First-principles data

According to r²SCAN+rVV10, BiRb7O2 (space group Cmmm, no. 65) has a minimum rubidium–oxygen bond distance d_min of 2.78 angstrom and a minimum rubidium–bismuth bond distance d_min of 3.86 angstrom. According to r²SCAN, KAuN12 (space group C2/c, no. 15) has a G-modulus of 5.2 GPa, an elastic modulus (E) of 13.9 GPa, a ν of 0.35, a density of 3.12 g/cm3, a bulk modulus of elasticity of 13.5 GPa and an elastic anisotropy index Aᵁ of 5.7. According to r²SCAN, Rh3NbTa2 (space group P4/mmm, no. 123) has a DOS(E_F) (with SOC) of 0.73 per eV per atom and a cohesive energy including spin-orbit coupling of 6.68 eV atom⁻¹. At the r²SCAN level, PdYSi (space group Pmmn, no. 59) shows a position of the reflectivity dip of 510 nm and a minimum reflectance of the dip of 44 %. At the r²SCAN level, Al3Au2IrZr2Hf (space group Amm2, no. 38) shows an ε_2^inter(3 eV) of 14 and an ε_2^inter(5 eV) of 9.6. According to r²SCAN+rVV10, ZrCuBi2S5 (space group Cmc2_1, no. 36) has an occupation n_6s per Bi atom of 1.9, a centroid of the occupied Bi 6s PDOS (E_F = 0) of -11.44 eV, an occupation n_6p per Bi atom of 2.3, an occupation n_3d per Cu atom of 9.6, a centroid of the occupied Cu 3d PDOS (E_F = 0) of -3.15 eV and an occupation n_4d per Zr atom of 2.7. At the HSE06 level, TlSbO3 (space group P-31c, no. 163) shows a computed bandgap of 3.2 eV. At the r²SCAN+U level, hexagonal rubidium nickel fluoride (space group P6_3/mmc, no. 194) shows a valence band edge splitting ΔE_v between spin channels of 0.14 eV and an E_CBM(opposite spin) − E_CBM of 0.06 eV. According to r²SCAN, Zr4Ta2Al3C3 (space group C2/c) has a Bader partial charge averaged over Zr sites of 1.56 e, a Bader partial charge averaged over Ta sites of 1.09 e, a Bader partial charge averaged over Al sites of -0.72 e and a Bader partial charge averaged over C sites of -2.09 e. According to HSE06, Mn3F8 (space group Cc, no. 9) has a computed minimum direct band gap of 3.05 eV. At the r²SCAN level, LaSr2SbO6 (space group Fm-3m, no. 225) shows a computed bandgap of 4.3 eV. According to r²SCAN+rVV10 shifted to the HSE06 gap, DyPbTlBr6 (space group P-31c, no. 163) has a refractive index in the long-wavelength limit of 2.00, an electronic contribution to the dielectric constant of 4.00, an index of refraction n for 589 nm light of 2.08, a birefringence Δn at long wavelengths of 0.048, a Δn(589 nm) of 0.056 and an Abbe number of 18. According to r²SCAN, RuAsTe (space group P2_1/c, no. 14) has a bulk modulus divided by modulus of rigidity of 1.42, a P-wave velocity V_P of 5.50 km s⁻¹, a sound velocity v_T (shear mode) of 3.31 km s⁻¹, a mean sound velocity v_m of 3.67 km s⁻¹, a Debye temp. of 402 K and a theoretical minimum κ_L of 0.92 W/m-K. At the r²SCAN+rVV10 level, C4H8BF4N5 (space group P-1) shows an enthalpy of formation of -0.9 eV atom⁻¹. At the r²SCAN level, NbMnRuAl (space group F-43m) shows an enthalpy of formation of -0.4 eV atom⁻¹. According to r²SCAN, Ca2LaPt2 (space group P21/m) has a Bader partial charge averaged over Ca sites of 1.31 e, a Bader partial charge averaged over La sites of 1.34 e and a Bader partial charge averaged over Pt sites of -1.98 e. At the r²SCAN level, Fe2Ca9N8 (space group C2/m, no. 12) shows a m_e* of 4.50 mₑ. According to r²SCAN, CoMgB4 (space group Pbam, no. 55) has a small-sphere absorption in water over the 400–700 nm range of 12 μm²/μm³ and a small-sphere absorption in water over the 700–1350 nm range of 4.3 μm²/μm³. According to r²SCAN, Zn5Ag4Zr (space group P4/mmm, no. 123) has a minimum silver–zinc bond distance d_min of 2.72 angstrom and a minimum zirconium–zinc bond distance d_min of 2.91 angstrom. According to r²SCAN, CoMgP (space group Pnma, no. 62) has an elastic modulus c11 of 257 GPa, an elastic modulus c12 of 48.8 GPa, an elastic modulus c13 of 67.7 GPa, an elastic modulus c22 of 257 GPa, an elastic modulus c23 of 104 GPa and an elastic modulus c33 of 240 GPa. According to r²SCAN, UBiSrO2 (space group I4mm, no. 107) has a volume of 22 Å³/atom. According to r²SCAN, RhAgSe4 (space group P2/m, no. 10) has a DOS at the Fermi level of 0.15 per eV per atom. According to r²SCAN+U+rVV10, VTlI4 (space group P-1, no. 2) has a zz component of the Tl electric-field-gradient tensor in its principal axis system of -10.4 ×10²¹ V/m², an asymmetry parameter of the electric field gradient at Tl of 0.28, a zz component of the V electric-field-gradient tensor in its principal axis system of -5.74 ×10²¹ V/m², an asymmetry parameter of the electric field gradient at V of 0.47, a magnitude of C_Q(V) of 7.22 MHz and a highest V NQR frequency of 1.51 MHz. At the r²SCAN level, PtNbTi2N (space group P4/mmm, no. 123) shows an enthalpy of formation of -1.1 eV atom⁻¹.